Calculated properties

According to PET-OMat-S (machine-learned potential), tetragonal TiVSi (space group No. 129) has a formation energy of -0.40 eV/atom.
In experiments on Mg0.5Zn0.5O (alloy), the band gap is 4.5 eV (film). At the DFT-LDA level, hexagonal ZnMgO2 (space group No. 187) (at 4 GPa) shows a calculated band gap of 1.29 eV.
At the SevenNet-l3i5 (machine-learned potential) level, cubic PtPdCr6N2 (space group No. 225) (remark: without LO-TO splitting) shows a highest zone-center phonon of 543 cm-1.
According to DFT-LDA, cubic Co4RhHf (space group No. 216) has a density of states within about 0.2 eV of the Fermi level of 1.440 states/eV per atom, a spin polarisation near the Fermi level of -64.71 % and a largest spin moment on one atom of 1.400 μB.